DFT results

r2SCAN+rVV10 predicts that a free-standing Hf₀.₅Zr₀.₅O₂ slab (parent phase: polar orthorhombic Pca21, orientation: (011), cation layers: 4) (polar axis c, Hf and Zr in alternate planes, 1×2 cell, with 1 × (O²⁻ added on the positive face and O²⁻ taken off on the negative face) per 75 Å² cell, faces named by its polarization as cut) (remark: not checked against measurements; the film left that phase as it relaxed, and what it became depends on the search) has an average Bader charge per cation in cation layer 1 from the P+ surface of 2.60 e, an average Bader charge per cation in cation layer 2 from the P+ surface of 2.62 e, an average Bader charge per cation in cation layer 3 from the P+ surface of 2.64 e and an average Bader charge per cation in cation layer 4 from the P+ surface of 2.59 e.
r2SCAN+rVV10 predicts that a free-standing HfO₂ slab (parent phase: polar orthorhombic Pca21, orientation: (010), cation layers: 8) (c as the polar axis, lateral cell dimensions optimized, areas of the unrelaxed slab, no adsorbates) (remark: not checked against measurements) has a layer-averaged cation Bader charge (cation layer 1 from the surface, mean of top and bottom) of 2.57 e, a layer-averaged cation Bader charge (cation layer 2 from the surface, mean of top and bottom) of 2.65 e, a layer-averaged cation Bader charge (cation layer 3 from the surface, mean of top and bottom) of 2.66 e and a layer-averaged cation Bader charge (cation layer 4 from the surface, mean of top and bottom) of 2.66 e.
r2SCAN+rVV10 predicts that a free-standing ZrO₂ slab (parent phase: polar orthorhombic Pca21, orientation: (011), cation layers: 8) (polar axis along c, 5 H₂O adsorbed on each surface per 38 Å² cell) (remark: not checked against measurements) has an average Bader charge per cation in cation layer 1 from the P+ surface of 2.69 e, an average Bader charge per cation in cation layer 2 from the P+ surface of 2.69 e, an average Bader charge per cation in cation layer 3 from the P+ surface of 2.68 e, an average Bader charge per cation in cation layer 4 from the P+ surface of 2.68 e, an average Bader charge per cation in cation layer 5 from the P+ surface of 2.68 e and an average Bader charge per cation in cation layer 6 from the P+ surface of 2.68 e.
r2SCAN+rVV10 gives a free-standing (110) film of 4 cation layers cut from rutile (P42/mnm) TiO2 (2×1 cell, with 5 H2O taken up on each face per 38 Å² cell) (remark: not checked against measurements) a layer-averaged cation Bader charge (cation layer 1 from the surface, mean of top and bottom) of 2.36 e and a layer-averaged cation Bader charge (cation layer 2 from the surface, mean of top and bottom) of 2.36 e.